{"formula": "Cd2ZnO3", "sg": "C2/m", "case": "on the lattice of Sn2ZnO3", "xc": "DFT (r2SCAN)", "electronic density of states near the Fermi level (within about 0.4 eV) [states/eV per atom]": 0.309}
{"formula": "Sr₄Bi₃", "sg": "I4̄3d, cubic", "xc": "vdW-DF-C09", "remark": "doubtful: the average over energy may be far from the value at the Fermi level itself, and can even change the other way", "electronic density of states near the Fermi level (within about 0.4 eV) [states/eV per atom]": 0.532}
{"formula": "MnCoNi₂", "sg": "Pmmm, orthorhombic", "case": "-3.6% uniaxial strain along [100], other dimensions held", "xc": "DFT-PBEsol", "electronic density of states near the Fermi level (within about 0.4 eV) [states/eV per atom]": 1.300, "largest single-site spin moment (m_max) [Bohr magnetons]": 2.646, "uniaxial stress σ (positive in tension) [GPa]": -15.52}
{"formula": "Hf₄Ti₄Si₅", "sg": "Cmmm, orthorhombic", "case": "+3% biaxial strain in the (001) plane, other dimensions held", "xc": "WC", "electronic density of states near the Fermi level (within about 0.4 eV) [states/eV per atom]": 0.949}
{"formula": "ordered Sb₂Se₀.₇₅Te₀.₂₅", "sg": "P3m1, trigonal", "case": "-3.6% biaxial strain in the (0001) plane", "xc": "DFT-PBEsol", "electronic density of states near the Fermi level (within about 0.4 eV) [states/eV per atom]": 0.398, "strain energy per atom [meV/atom]": 17.36, "direction-averaged in-plane stress σ_ip (positive for tension) [GPa]": -2.782}
{"formula": "RbNb₂O₆", "sg": "Fd3̄m, cubic", "xc": "DFT (LDA)", "electronic density of states near the Fermi level (within about 0.4 eV) [states/eV per atom]": 0.545}
{"formula": "SnZrGe2Se8", "sg": "Pmm2", "xc": "optB88-vdW", "electronic density of states near the Fermi level (within about 0.4 eV) [states/eV per atom]": 0.467}
{"formula": "TaW₂Mo₂C₅", "sg": "P6̄m2, hexagonal", "xc": "rSCAN", "electronic density of states near the Fermi level (within about 0.4 eV) [states/eV per atom]": 0.290, "energy relative to the P3m1 ordering with 7% unlike pairs [meV/atom]": 0.000}